First-principles data

monoclinic In₂Ga₂PAs₃ (Pm, monoclinic), Si_{As} defect (site 6 of 6), 1 of 12 replaced by DFT-PBEsol (remark: doubtful) => ΔE_sub 1.27 eV
Hf2TiCrN4 (I-4m2), W substituting for Cr, 1 in 4 by PET-OMat-S (machine-learned potential) => ΔE_sub 0.73 eV
tetragonal chromium boride Cr₂B (I4/mcm, tetragonal), Ga_{B} defect, 1 of 8 replaced by DFT-r2SCAN => ΔE_sub 3.43 eV
orthorhombic In₂PAs (Pmn2₁, orthorhombic), Zn_{In} defect (next to 4 As), 1 of 16 replaced by DFT-HSE06 (remark: doubtful: it includes the strain energy of another functional's geometry) => ΔE_sub 0.86 eV
tetragonal Cu₃AsS₄, Pb_{Cu} defect (site 1 of 2), 1 of 15 replaced by MS-B86bl (remark: doubtful: it includes the strain energy of another functional's geometry) => ΔE_sub 0.87 eV
Zr6RhBi2 (P-62m), Ge substituting for Bi, 1 in 6 by DFT-r2SCAN => ΔE_sub -0.68 eV
rutile IrO₂, Nb_{Ir} defect, 1 of 8 replaced by r2SCAN+rVV10 => ΔE_sub -5.73 eV
monoclinic In₃SbS₆ (P2₁/m, monoclinic), Hf_{Sb} defect, 1 of 4 replaced by DFT-PBEsol => ΔE_sub -2.83 eV
tetragonal NbW₇ intermetallic (P4/mmm, tetragonal), Ti_{W} defect (site 4 of 4), 1 of 28 replaced by r2SCAN+SOC (remark: doubtful: it includes the strain energy of another functional's geometry) => ΔE_sub -0.31 eV
monoclinic strontium indium oxide Sr₇In₃O₂ (P2/m, monoclinic), Ge_{In} defect (next to 2 In and 10 Sr), 1 of 6 replaced by DFT-PBEsol => ΔE_sub -0.02 eV
monoclinic NaTl₃Cu₄Te₂O₁₂ (C2/m, monoclinic), Ag_{Cu} defect, 1 of 8 replaced by DFT-r2SCAN (remark: not the ground state) => ΔE_sub 1.55 eV
rhombohedral manganese chromium gallium sulfide Mn₂Cr₃GaS₈ (R3̄m, rhombohedral), Cu_{Mn} defect, 1 of 4 replaced by MACE-MPA-0 (machine-learned potential) => ΔE_sub 0.28 eV
LaAl3Si (I4mm), In substituting for Al (5-fold site), 1 in 15 by vdW-DF-cx (remark: doubtful: it includes the strain energy of another functional's geometry) => ΔE_sub 0.44 eV
monoclinic In₂GaPAs₂ (Pm, monoclinic), S_{As} defect (site 4 of 4), 1 of 8 replaced by PET-OMat-S (machine-learned potential) => ΔE_sub -0.49 eV
orthorhombic La₂Au₄Ga₃Al intermetallic (C222, orthorhombic), Ag_{Au} defect (site 2 of 3), 1 of 12 replaced by DFT-HSE06 => ΔE_sub 0.60 eV
cubic double perovskite Sr₂AlNbO₆, Pb_{Al} defect, 1 of 4 replaced by DFT-HSE06 (remark: doubtful: it includes the strain energy of another functional's geometry) => ΔE_sub 9.38 eV
monoclinic SnGeSi₄ (Pm, monoclinic), Ga_{Si} defect (site 4 of 8), 1 of 16 replaced by DFT-PBEsol (remark: doubtful) => ΔE_sub -0.15 eV
Hg5O4Br2 (Ibam), In substituting for Hg (site 1 of 3), 1 in 20 by DFT (LDA) (remark: doubtful: it includes the strain energy of another functional's geometry) => ΔE_sub -2.34 eV
CsCl-type RuSi (Pm-3m), Hf substituting for Ru, 1 in 16 by MACE-MPA-0 (machine-learned potential) => ΔE_sub 1.50 eV
trigonal La₃RhPt₂In₃ intermetallic (P31m, trigonal), Al_{In} defect, 1 of 9 replaced by DFT-PBEsol => ΔE_sub -0.20 eV
beta-ZnP₂ (P2₁/c, monoclinic), In_{Zn} defect (site 1 of 2), 1 of 8 replaced by rMS-RPBEl (remark: doubtful: it includes the strain energy of another functional's geometry) => ΔE_sub 1.36 eV
orthorhombic titanium tantalum oxide TiTaO₄ (Cmm2, orthorhombic), Sn_{Ti} defect (site 2 of 3), 1 of 6 replaced by DFT-r2SCAN => ΔE_sub 5.35 eV
Mg2SnGeN4 (Pmn21), Pb substituting for Sn, 1 in 4 by r2SCAN+rVV10 => ΔE_sub 1.90 eV
tetragonal scandium palladium arsenide ScPd₅As (P4/mmm, tetragonal), Al_{As} defect, 1 of 4 replaced by DFT-HSE06 => ΔE_sub -0.86 eV
tetragonal hafnium nickel boride HfNi₂B₂ (I4/mmm, tetragonal), Zr_{Hf} defect, 1 of 5 replaced by r2SCAN+SOC => ΔE_sub 0.05 eV
trigonal Hf₃ZrSe₇Te (P3m1, trigonal), Cl_{Se} defect (site 5 of 7), 1 of 21 replaced by HSE06+D3(BJ) (remark: doubtful: it includes the strain energy of another functional's geometry) => ΔE_sub -0.12 eV
cubic TiNb₃CN₃ (Pm3̄m, cubic), Si_{C} defect, 1 of 4 replaced by DFT-r2SCAN => ΔE_sub 4.31 eV
tetragonal TiTaIr₂ intermetallic (P4/mmm, tetragonal), Mo_{Ta} defect, 1 of 8 replaced by r2SCAN+D3(BJ) => ΔE_sub 0.82 eV
tetragonal cobalt selenide Co₃Se₄ (I4₁/amd, tetragonal), P_{Se} defect, 1 of 16 replaced by DFT-HSE06 (remark: doubtful: it includes the strain energy of another functional's geometry) => ΔE_sub 0.46 eV
orthorhombic Ir₃Co intermetallic (Imm2, orthorhombic), Mn_{Co} defect, 1 of 9 replaced by DFT-PBEsol => ΔE_sub -0.50 eV
hexagonal gold antimonide Au₂Sb (P6₃/mmc, hexagonal), Ga_{Sb} defect, 1 of 8 replaced by r2SCAN+D3(BJ) => ΔE_sub -0.32 eV
hexagonal YPd₃Al₂ intermetallic (P6₃/mmc, hexagonal), Co_{Pd} defect (4-fold site), 1 of 24 replaced by DFT-HSE06 (remark: doubtful: it includes the strain energy of another functional's geometry) => ΔE_sub 1.99 eV